Simulation summary

Calculations on enargite-type Cu3PSe4(010) covered by rhombohedral Sb2Te3(0001) with r²SCAN+rVV10 yield a work of separation (WoS) of 0.291 J m⁻², a shortest interatomic distance across the interface of 3.50 angstrom and a dipole-induced potential shift at the interface of 0.00224 eV. With r²SCAN+rVV10 with HSE06 band edges, we obtain for rhombohedral CuInO2(11-20) deposited on tetragonal BaTiO3(110) a VBM of the film relative to the substrate of 2.18 eV and a CBM of the film relative to the substrate of 0.586 eV. Calculations on antiferroelectric PbZrO3(001) deposited on defect chalcopyrite ZnAl2Te4(001), coincidence cell 2 with r²SCAN+rVV10 with HSE06 band edges yield a VBM of the film relative to the substrate of -2.24 eV and a CBM of the film relative to the substrate of -0.906 eV. Calculations on rhombohedral KNdTe2(10-14) deposited on orthorhombic AlTaO4(010) with r²SCAN+rVV10 with HSE06 band edges (remark: 4f levels left out) yield a VBM of the film relative to the substrate of 2.98 eV and a CBM of the film relative to the substrate of -0.415 eV.